Calculated properties

| formula | system | functional | remark | result |
|---|---|---|---|---|
| formation of CoHBr(CO)3 from Co(CO)3 and HBr by gas-phase oxidative addition | - | PBE0-D3(BJ)//ωB97X-D3(BJ) | the same calculation in ωB97M-V missed its lab check on transition metals' reaction enthalpies; the path may end in a higher isomer of the product | H(products) − H(reactants) at 298 K -77.1 kJ mol⁻¹ |
| the gas-phase oxidative addition Rh(C2H4)2(acac) + SiH2Cl2 → RhH(SiHCl2)(C2H4)2(acac) | acac: acetylacetonate | PW6B95-D3(BJ)//ωB97X-D3(BJ) | the same calculation in ωB97M-V missed its lab check on transition metals' reaction enthalpies; a species has a lower, rearranged form | H(products) − H(reactants) at 298 K -22.8 kJ mol⁻¹ |
| homogeneous gas-phase protolytic reaction between WO(CH3O)F3 and CH3OH producing WO(CH3O)2F2 and HF | - | r²SCAN-D4//ωB97X-D3(BJ) | the same calculation in ωB97M-V missed its lab check on transition metals' reaction enthalpies | H(products) − H(reactants) at 298 K 13.8 kJ mol⁻¹ |
| homogeneous gas reaction in which SiH2ClCH3 and SiH4 swap ligands to yield SiH3Cl and SiH3CH3 | - | ωB97M-V//ωB97X-D3(BJ) | not checked against measurements | H(products) − H(reactants) at 298 K 11.8 kJ mol⁻¹; free enthalpy of reaction Δ_rG at 100 °C and 1 bar 10.4 kJ mol⁻¹; free enthalpy of reaction Δ_rG at 200 °C and 1 bar 10.0 kJ mol⁻¹; free enthalpy of reaction Δ_rG at 300 °C and 1 bar 9.7 kJ mol⁻¹; free enthalpy of reaction Δ_rG at 400 °C and 1 bar 9.3 kJ mol⁻¹ |
| gas-phase abstraction MoH2(EtCp)2 + OH → MoH2(cyclo[C(CH2CH2)CHCHCHCH])(EtCp) + H2O | - | PBE0-D3(BJ)//ωB97X-D3(BJ) | the same calculation in ωB97M-V missed its lab check on transition metals' reaction enthalpies | H(products) − H(reactants) at 298 K -68.6 kJ mol⁻¹ |
| homogeneous gas-phase protolytic reaction between MoO2(NH2)Br and NH3 producing MoO2(NH2)2 and HBr | - | CCSD(T)//ωB97X-D3(BJ) | the same calculation in ωB97M-V missed its lab check on transition metals' reaction enthalpies | H(products) − H(reactants) at 298 K 70.4 kJ mol⁻¹ |
| the gas-phase oxidative addition RhH(CO)3 + H2S → RhH2(SH)(CO)3 | - | ωB97M-V//ωB97X-D3(BJ) | this method missed its lab check on transition metals' reaction enthalpies; the path may end in a higher isomer of the product | H(products) − H(reactants) at 298 K -11.8 kJ mol⁻¹; free enthalpy of reaction Δ_rG at 100 °C and 1 bar 46.3 kJ mol⁻¹; free enthalpy of reaction Δ_rG at 200 °C and 1 bar 62.1 kJ mol⁻¹; free enthalpy of reaction Δ_rG at 300 °C and 1 bar 77.9 kJ mol⁻¹; free enthalpy of reaction Δ_rG at 400 °C and 1 bar 93.5 kJ mol⁻¹ |
| homogeneous gas reaction in which InH(CH3)2 and BH3 swap ligands to yield InH2(CH3) and BH2CH3 | - | PBE0-D3(BJ)//ωB97X-D3(BJ) | not checked against measurements | H(products) − H(reactants) at 298 K -39.6 kJ mol⁻¹ |
| gas-phase abstraction Ir(cod)Cp + OH → Ir(cyclo[CH2CH2CHCHCH2CHCHCH])Cp + H2O | cod: 1,5-cyclooctadiene | PBE0-D3(BJ)//ωB97X-D3(BJ) | the same calculation in ωB97M-V missed its lab check on transition metals' reaction enthalpies | H(products) − H(reactants) at 298 K -109.9 kJ mol⁻¹ |
| gas-phase oxidative addition RhCp + PH3 → RhH(PH2)Cp | - | PW6B95-D3(BJ)//ωB97X-D3(BJ) | the same calculation in ωB97M-V missed its lab check on transition metals' reaction enthalpies | H(products) − H(reactants) at 298 K -173.4 kJ mol⁻¹ |
| the gas-phase ligand exchange TiH3Cl + SiH4 → TiH4 + SiH3Cl | - | PW6B95-D3(BJ)//ωB97X-D3(BJ) | not checked against measurements | H(products) − H(reactants) at 298 K 130.0 kJ mol⁻¹ |
| homogeneous gas-phase protolytic reaction between Sn(NH2)2Cl2 and NH3 producing Sn(NH2)3Cl and HCl | - | ωB97M-V//ωB97X-D3(BJ) | - | H(products) − H(reactants) at 298 K 80.7 kJ mol⁻¹; free enthalpy of reaction Δ_rG at 100 °C and 1 bar 82.1 kJ mol⁻¹; free enthalpy of reaction Δ_rG at 200 °C and 1 bar 82.4 kJ mol⁻¹; free enthalpy of reaction Δ_rG at 300 °C and 1 bar 82.5 kJ mol⁻¹; free enthalpy of reaction Δ_rG at 400 °C and 1 bar 82.5 kJ mol⁻¹ |